| Crystal | Symmetry | Theory | Remark | ΔH_f [eV atom⁻¹] |
|---|---|---|---|---|
| Co2TaTi | P4/mmm, No. 123 | r2SCAN+rVV10 | doubtful: it includes the strain energy of another functional's geometry | -0.18 |
| Ga2In3Sb4As | R3m, No. 160 | MACE-MPA-0 (machine-learned potential) | - | -0.12 |